Ga1 Zn1 Zr6(321) surface (No. 200) was studied in DFT (r2SCAN), where its work function Φ equals 3.45 eV.